DFT results

Compound  Functional  Elastic tensor component C33 [GPa]  Elastic tensor component C44 [GPa]  Elastic tensor component C66 [GPa]
hausmannite (Mn3O4)  r2SCAN+rVV10  177  49.5  24.0